{"compound": "Pt6Ti2B", "space_group": "Fm-3m", "method": "AM05", "net magnetic moment μ [μB/atom]": 0.00}
{"compound": "CoCs5SeO2", "space_group": "P4/mmm", "method": "PBEsol+SOC", "net magnetic moment μ [μB/atom]": 0.22}
{"compound": "Co2Pd3RuSi3", "space_group": "Amm2", "method": "r2SCAN", "net magnetic moment μ [μB/atom]": 0.38}
{"compound": "CuS2O7", "space_group": "P-1", "method": "AM05", "remark": "doubtful: a missing or small moment may come from starting with too little spin, or none", "net magnetic moment μ [μB/atom]": 0.00}